Task: estimate the DFT-r2SCAN result for YFe2Si2B (P4/mmm).
Answer: enthalpy of formation -0.47 eV/atom

Q: What does DFT-r2SCAN give for the sodium beryllium fluoride NaBe2F5 (C2)?
A: The minimum beryllium–fluorine bond distance d_min is 1.48 angstrom and the minimum sodium–fluorine bond distance d_min is 2.32 angstrom.

Q: What does DFT-r2SCAN give for intermetallic Sc5Mg4Cu (P4/mmm)?
A: The slope of ln(magnetic moment) vs. ln(volume) is 1.65 and the bulk modulus (K) is 54.2 GPa.

Q: What does r2SCAN+U give for SrU(BO3)2 (R-3)?
A: The n-type DOS effective mass is 10 m0, the effective density of states in the conduction band at 300 K is 7.9e+20 cm⁻³, the separation between the lowest conduction band and the next one of the same spin is 0.02 eV, the energy separation to the opposite-spin conduction band minimum is 0.81 eV, the hole DOS mass m_dh is 23 m0 and the 300 K effective density of valence-band states N_V is 2.7e+21 cm⁻³.